transition-state theory on rev-vdW-DF2//r2SCAN+rVV10 run on clean (110) surface of tungsten, MoCl5 adsorbed on a full inhibitor layer of 1,2-ethanedithiol (bound by ethanedithiol → C2H5S2* + ½ H2; 3.4 per nm²), in-plane cell area 1.48 nm², pressure of the gas 10 Pa (remark: not checked against measurements; the adsorbed precursor is ionized, so this holds only at about one per cell; with estimated vibrations) finished: log10(equilibrium coverage) of the molecularly adsorbed species at 400 °C, as a fraction of sites and with reactions neglected = 0.0
transition-state theory on r2SCAN+rVV10 run on clean (111) surface of copper, tricarbonyl(trimethylenemethane)ruthenium adsorbed on a full inhibitor layer of imidazole (bound by imidazole → C3H3N2* + ½ H2; 6.1 per nm²), less one molecule per cell,, in-plane cell area 1.48 nm², pressure of the gas 10 Pa (remark: not checked against measurements; with estimated vibrations) finished: log10(equilibrium coverage) of the molecularly adsorbed species at 250 °C, as a fraction of sites and with reactions neglected = -8.8
transition-state theory on rev-vdW-DF2//r2SCAN+rVV10 run on clean TiN(100), tricarbonyl(1,3-cyclohexadiene)ruthenium adsorbed on a full inhibitor layer of aniline (bound by aniline → C6H6N* + ½ H2; 4.5 per nm²), less one molecule per cell,, in-plane cell area 1.78 nm², pressure of the gas 10 Pa (remark: not checked against measurements; with estimated vibrations) finished: log10(equilibrium coverage) of the molecularly adsorbed species at 250 °C, as a fraction of sites and with reactions neglected = -10.1
transition-state theory on optB88-vdW//r2SCAN+rVV10 run on amorphous Si₃N₄ surface with 4.3 NH₂ nm⁻² and 4.3 NH nm⁻², H2O adsorbed on a full inhibitor layer of butyltrihydroxysilane (bound by Si(nBu)(OH)3 + NH2* → SiC4H11O3* + NH3; 3.4 per nm²), in-plane cell area 1.16 nm², pressure of the gas 10 Pa (remark: r2SCAN+rVV10 missed its lab check on layers' densities and losses; one patch of a glass that a learned potential made; the slab has a lower form) finished: log10(equilibrium coverage) of the molecularly adsorbed species at 250 °C, as a fraction of sites and with reactions neglected = -7.3
transition-state theory on ωB97M-V//r2SCAN+rVV10 run on amorphous HfO2 with 6.7 OH per nm², (cyclopentadienyl)trimethoxohafnium adsorbed on a full inhibitor layer of butanethiol (bound by BuSH + OH* → C4H9S* + H2O; 3.3 per nm²), 1.19 nm² cell, gas at 10 Pa (remark: not checked against measurements; one patch of a glass that a learned potential made; with estimated vibrations) finished: log10(equilibrium coverage) of the molecularly adsorbed species at 250 °C, as a fraction of sites and with reactions neglected = -7.3
transition-state theory on ωB97M-V//r2SCAN+rVV10 run on α-cristobalite SiO2(101) with 4.9 single silanols per nm², methoxo(methyl)bis(methylcyclopentadienyl)hafnium adsorbed, 1.63 nm² cell, gas at 10 Pa (remark: not checked against measurements) finished: log10(equilibrium coverage) of the molecularly adsorbed species at 250 °C, as a fraction of sites and with reactions neglected = -5.1
transition-state theory on rev-vdW-DF2//r2SCAN+rVV10 run on bare Co(0001), MoCl5 adsorbed on a full inhibitor layer of butylphosphonic acid (bound by BuPO3H2 → PC4H10O3* + ½ H2; 5.4 per nm²), less one molecule per cell,, 1.47 nm² cell, gas at 10 Pa (remark: not checked against measurements; each molecule is taken to wait as the bound ion; it binds more strongly between the inhibitors; the adsorbed precursor is ionized, so this holds only at about one per cell; with estimated vibrations) finished: log10(equilibrium coverage) of the molecularly adsorbed species at 400 °C, as a fraction of sites and with reactions neglected = -5.0
transition-state theory on optB88-vdW//r2SCAN+rVV10 run on clean (110) surface of molybdenum, MoF6 adsorbed on a full inhibitor layer of butylphosphonic acid (bound by BuPO3H2 → PC4H10O3* + ½ H2; 5.9 per nm²), less one molecule per cell,, in-plane cell area 1.54 nm², pressure of the gas 10 Pa (remark: not checked against measurements; each molecule is taken to wait as the bound ion; the adsorbed precursor is ionized, so this holds only at about one per cell; the reference layer relaxed to a lower form; with estimated vibrations) finished: log10(equilibrium coverage) of the molecularly adsorbed species at 400 °C, as a fraction of sites and with reactions neglected = 0.0
transition-state theory on optB88-vdW//r2SCAN+rVV10 run on hydroxylated monoclinic ZrO2(-111), with 4.5 bridging OH per nm², carrying the product of O-H* + RuCpEt(CO)2 → O-RuEt(CO)2* + CpH, H2 adsorbed, in-plane cell area 1.33 nm², pressure of the gas 10 Pa (remark: not checked against measurements; the reference surface relaxed to a lower form) finished: log10(equilibrium coverage) of the molecularly adsorbed species at 250 °C, as a fraction of sites and with reactions neglected = -7.2
transition-state theory on r2SCAN+rVV10 run on clean (0001) surface of ruthenium, H2 adsorbed on a full inhibitor layer of N,N-dimethylaniline (bound by PhNMe2 → C8H10N* + ½ H2; 1.9 per nm²), in-plane cell area 1.57 nm², pressure of the gas 10 Pa (remark: this method missed its lab check on layers' densities and losses) finished: log10(equilibrium coverage) of the molecularly adsorbed species at 250 °C, as a fraction of sites and with reactions neglected = -8.4
transition-state theory on r2SCAN+rVV10 run on hydroxylated hexagonal La2O3(0001), with 10.0 OH per nm², MoO2Cl2 adsorbed, 1.20 nm² cell, gas at 10 Pa (remark: not checked against measurements; includes a surface proton's move; the slab has a lower form; the surface has many forms, and lower ones may exist) finished: log10(equilibrium coverage) of the molecularly adsorbed species at 250 °C, as a fraction of sites and with reactions neglected = 0.0
transition-state theory on rev-vdW-DF2//r2SCAN+rVV10 run on amorphous Al₂O₃ with 7.2 OH per 100 Å² of surface, bis(acetylacetonato)dioxomolybdenum adsorbed on a full inhibitor layer of (dimethylamino)trimethylsilane (bound by SiMe3(NMe2) + H* → SiC3H9* + C2H7N; 2.7 per nm²), in-plane cell area 1.11 nm², pressure of the gas 10 Pa (remark: not checked against measurements; one patch of a glass that a learned potential made; the slab has a lower form; with estimated vibrations) finished: log10(equilibrium coverage) of the molecularly adsorbed species at 250 °C, as a fraction of sites and with reactions neglected = -8.3
transition-state theory on HSE06-D3(BJ)//r2SCAN+rVV10 run on Si(100)-(2×1), with one H on each dimer atom, carrying the product of Ru(chd)(CO)3 → Ru(chd)(CO)2* + CO, H2 adsorbed, 1.18 nm² cell, gas at 10 Pa (remark: not checked against measurements) finished: log10(equilibrium coverage) of the molecularly adsorbed species at 250 °C, as a fraction of sites and with reactions neglected = -7.3